Sc₃MnIr₄ (P4/mmm) by DFT (r2SCAN) => bulk modulus 186 GPa
monazite-type NdAsO₄ by DFT (r2SCAN) => bulk modulus 115 GPa